Computed values

Calculations on tetragonal Ba4Sc4AsP3 [No. 107] with MS-PBEl (remark: doubtful: it includes the strain energy of another functional's geometry) yield a ΔH_mix relative to BaScAs (P4/nmm) and BaScP (P4/nmm) of 1.283 meV atom⁻¹.